DFT results

compound & case & method & remark & energy of dissociation at 0 K [eV] \\
\hline
the gas-phase dissociation SeCl(NEt2)⁺ → Se(NEt2)⁺ + Cl & - & ωB97M-V//ωB97X-D3(BJ) & not checked against measurements; the ion is at best metastable & 2.12 \\
gas-phase dissociation P(SMe)3⁺ → P(SMe)2 + SMe⁺ (rearranged) & - & ωB97M-V//ωB97X-D3(BJ) & not checked against measurements & 2.68 \\
the gas-phase dissociation LaH(tBu)2⁺ → La(tBu)2 + H⁺ & - & ωB97M-V//ωB97X-D3(BJ) & not checked against measurements & 10.35 \\
gas-phase dissociation Sn(hmds)(OH)⁺ → Sn(OH)⁺ + hmds & hmds: bis(trimethylsilyl)amido & ωB97M-V//ωB97X-D3(BJ) & not checked against measurements & 2.39 \\